With r²SCAN+rVV10, we obtain for the (10-10) face of Sr3TlN (P63/mmc) a surface energy of 0.56 J/m2.
With r²SCAN+rVV10, we obtain for the (111) face of realgar (arsenic(II) sulfide) (P21/c) a surface energy of 0.17 J/m2.